Within the mean of r²SCAN and BEEF-vdW, oxygen on a monolayer of Cu on Ni(111) at +2.5% strain is found to have a O adsorption energy at 1/4 ML of -1.58 eV, a O adsorption energy from 1/4 to 1/2 ML of -0.23 eV and an energy of swapping the top two layers under oxygen of -0.40 eV/atom.